Simulation summary

Crystal  Case  Method  Remark  Quadrupole coupling constant C_Q of ¹¹⁵In [MHz]
low-density amorphous InGaZnO₄ (5.53 g/cm³)  In atom (bonded to 6 O at 2.08 to 2.39 Å), pristine, quenched model 6  r2SCAN with semicore states  such values missed their lab check, which had only other elements; a learned potential made the glass  228